First-principles data

Q: What does r²SCAN+rVV10 give for the band of the bend of CH bonded to two C and Hf (the 3rd highest in wavenumber of 4 such; 6 modes per cell) at the reacting site after the step O-H* + Hf(MeCp)2Me(OMe) → O-Hf(MeCp)2Me* + MeOH on α-cristobalite SiO2(101) with 4.9 single silanols per nm² (1.6 nm² cell) (remark: such values missed their lab check in r2SCAN+rVV10; the product may have lower forms)?
A: The lowest harmonic frequency in the band is 861 cm⁻¹, the highest harmonic frequency in the band is 953 cm⁻¹, the harmonic IR band position for out-of-plane polarization is 894 cm⁻¹ and the harmonic wavenumber for an electric field parallel to the surface is 880 cm⁻¹.

Task: estimate the r²SCAN+rVV10 result for the band of the rock of NH2 bonded to Si (mixed with the bend of CH bonded to two C and Ru; 2 modes per cell) at the reacting site after the step N-H* + Ru(EtCp)(dmpd) → N-Ru(EtCp)* + Hdmpd (dmpd = 2,4-dimethylpentadienyl) on NH2/NH-terminated β-Si3N4(0001) (6.0 NH2 nm⁻², 6.0 NH nm⁻²) (supercell cross-section 1.5 nm²) (remark: such values missed their lab check in r2SCAN+rVV10; the product may have lower forms).
Answer: lowest harmonic frequency in the band 892 cm⁻¹, highest harmonic frequency in the band 921 cm⁻¹, harmonic IR band position for out-of-plane polarization 919 cm⁻¹ and harmonic wavenumber for an electric field parallel to the surface 906 cm⁻¹